Simulation summary

We ran optB88-vdW//rev-vdW-DF2 on Mo(110) with adsorbed SiH4 (remark: the same calculation in rev-vdW-DF2 missed its lab check on binding energies; some starts fell apart, so it may be short-lived) and found that its free energy of adsorption with harmonic vibrational contributions at 200 °C and 10 Pa is -1.17 eV, its free energy of adsorption with harmonic vibrational contributions at 300 °C and 10 Pa is -0.93 eV and its free energy of adsorption with harmonic vibrational contributions at 400 °C and 10 Pa is -0.70 eV.